Computed values

We ran r²SCAN molecular dynamics on the recoil ejection of SiCl from the surface of α-cristobalite SiO2(101) with 4.9 Cl per nm² (kick along the outward normal to the group SiCl as a whole, which has 3 Si-O bonds to the surface and whose Si lies 1.88 Å below the highest atom, 1.63 nm² cell at 0 K) (remark: not checked against measurements; it's so stretched that it may come apart) and found that its residual outward E$_{trans}$ of escaped SiCl (est., E$_{recoil}$ = 39.05 eV) is 15.88 eV. We ran r²SCAN molecular dynamics on the recoil ejection of SiCl from the surface of Si$_{0.5}$Ge$_{0.5}$(100)-(2×1) with one H on each dimer atom, then H replaced by Cl at 3.3 per nm² (SiCl with 3 Si-Ge bonds to the surface given a translational kick straight out along the normal, its Si starting 1.93 Å under the highest atom, in a 1.22 nm² cell at 0 K) (remark: not checked against measurements) and found that its residual outward E$_{trans}$ of escaped SiCl (est., E$_{recoil}$ = 8.046 eV) is 0.16 eV and its residual outward E$_{trans}$ of escaped SiCl (est., E$_{recoil}$ = 8.489 eV) is 0.89 eV.